Calculated properties

r2SCAN on PBEsol geometries gives substitutional P on the Mo site at the 1/2⟨111⟩ edge dislocation in Mo (molybdenum) (Im-3m, no. 229) (Burgers vector 1/2⟨111⟩, line along ⟨112⟩, glide plane (110), one defect per 7.7 Å of line) (remark: this method missed its lab check in other metals) a binding energy to the dislocation (positive = attractive) of 1.76 eV.

B2GP-PLYP-D3(BJ)//ωB97X-D3(BJ) predicts that the gas-phase dissociative ionization e⁻ + ScH(OMe)2 → Sc(OMe)2⁺ + H + 2 e⁻ (remark: not checked against measurements) has a 0 K thermochemical threshold energy of 8.70 eV.